r²SCAN+rVV10 shifted to the HSE06 gap predicts that orthorhombic K2NaCdBr5 (Cmc2_1, #36) has a refractive index along the a axis at 589 nm of 1.79, a b-axis refractive index at 589 nm of 1.81 and a refractive index along the c axis at 589 nm of 1.82. r²SCAN+U gives triclinic Ca3Y9Al18CrSiO48 (P1, #1) an on-site magnetic moment m_Cr of 1.04 μB. r²SCAN+U predicts that tetragonal Mg30NiVO32 (P4/mmm, #123) has a ΔH_f of -2.96 eV per atom. r2SCAN gives tetragonal Li3Pt2As (I4_1/amd, #141) a wavelength of the reflectance dip of 650 nm and a reflectance at the dip of 51 %. r2SCAN predicts that tetragonal Th2Cu (I4/mcm, #140) has a compression modulus of 75 GPa. r²SCAN+rVV10 predicts that C2H8NO5P (P21/c) has a m_e* of 7.30 m_e. r²SCAN+rVV10 predicts that monoclinic NpSb2O6 (C2/m, #12) has a calculated E_g^dir of 0.91 eV and a calculated E_g^SOC of 0.72 eV. r²SCAN+rVV10 gives trigonal TaNbCS2 (P3m1, #156) a product of resistivity and electron mean free path along the least favourable axis of 204 ×10⁻¹⁶ Ω m². r2SCAN gives Mg2Pd2AgZn5 (P4/mbm) a product of resistivity and electron mean free path along the least favourable axis of 14.4 ×10⁻¹⁶ Ω m². r2SCAN gives orthorhombic Sr2Pt8Ge (Amm2, #38) a Ge NQCC (absolute value) of 40.1 MHz and a highest-frequency Ge NQR line of 6.52 MHz. r2SCAN predicts that Ti3NiPt2GaAl2 (Amm2) has a total magnetic moment per atom of 0.05 Bohr magnetons per atom. r2SCAN gives hexagonal Y8Se (P-62m, #189) an average Bader volume of Y of 30.3 Å3 and an average Bader volume of Se of 32.8 Å3.